Calculated properties

PBEsol predicts that rhombohedral ordered Ga₀.₈Al₀.₂As₀.₆Sb₀.₄ (R3m, No. 160) has a formation enthalpy of -0.2 eV/atom.

HSE06 gives monoclinic ordered Sn₀.₂₅Si₀.₂₅Ge₀.₅Se₂ (C2, No. 5) a formation enthalpy of -0.4 eV/atom.

BLYP gives monoclinic ordered In₀.₂Ga₀.₆Al₀.₂Sb (Cm, No. 8) (remark: doubtful: it includes the strain energy of another functional's geometry) a formation enthalpy of -0.2 eV/atom.

rVV10 gives rhombohedral LaFAt₂ (R3m, No. 160) a formation enthalpy of -2.5 eV/atom.

mBEEF gives monoclinic BeHg₃Te₃S (Pm, No. 6) a formation enthalpy of -0.2 eV/atom.

PET-MAD-S 1.6 (machine-learned potential) gives monoclinic ordered Cd₀.₈Hg₀.₂S₀.₈Te₀.₂ (Cm, No. 8) a formation enthalpy of -0.7 eV/atom.

PBEsol predicts that Hf5CN4 (C2/m) has a formation enthalpy of -1.7 eV/atom.

PET-OMat-S (machine-learned potential) gives Ba2SrCa (P4mm) a formation enthalpy of 0.0 eV/atom.

LDA predicts that orthorhombic Al₅AsTe₂Se₂ (Immm, No. 71) has a formation enthalpy of -0.4 eV/atom.

PET-OMat-S (machine-learned potential) predicts that orthorhombic Nb₃VMo₂Si₂ (Pmm2, No. 25) has a formation enthalpy of -0.4 eV/atom.

PBEsol gives tetragonal NaBaAgSnS₄ (I-4, No. 82) a formation enthalpy of -1.0 eV/atom.

r2SCAN+D3(BJ) predicts that a free-standing 2D crystal of orthorhombic ZrNiBi (Cmcm, No. 63) (layer count 1) has a formation enthalpy of -0.3 eV/atom.

PBEsol predicts that hexagonal YNi₃Si₂ (P6₃/mmc, No. 194) has a formation enthalpy of -0.8 eV/atom.

LDA predicts that orthorhombic Y₄CN (Imma, No. 74) (remark: doubtful: it includes the strain energy of another functional's geometry) has a formation enthalpy of -0.9 eV/atom.

LDA gives Zr3Ga3Al (C2/m) (remark: doubtful: it includes the strain energy of another functional's geometry) a formation enthalpy of -0.7 eV/atom.

HSE06 gives Ca2GaSi (Amm2) (remark: doubtful: it includes the strain energy of another functional's geometry) a formation enthalpy of -0.5 eV/atom.

r2SCAN+D3(BJ) predicts that WMoS2Te2 (P2/m) has a formation enthalpy of -0.5 eV/atom.

SevenNet-0 (machine-learned potential) gives KNaTa2O6 (P4/mmm) a formation enthalpy of -2.7 eV/atom.

r2SCAN gives Pd8AgGa2 (C2/m) a formation enthalpy of -0.4 eV/atom.

r2SCAN+rVV10 gives triclinic MnAsSeS₃ (P-1, No. 2) a formation enthalpy of -0.4 eV/atom.

LDA gives monoclinic Hf₂Se₃ (C2/c, No. 15) (remark: doubtful: it includes the strain energy of another functional's geometry) a formation enthalpy of -1.3 eV/atom.

PBEsol predicts that monoclinic Ag₂ZnSnO₄ (Pc, No. 7) has a formation enthalpy of -0.9 eV/atom.

SevenNet-l3i5 (machine-learned potential) predicts that monoclinic Ca₂Zr₃O₈ (C2/m, No. 12) has a formation enthalpy of -3.2 eV/atom.

rVV10 gives BSe (Fmm2) a formation enthalpy of -0.1 eV/atom.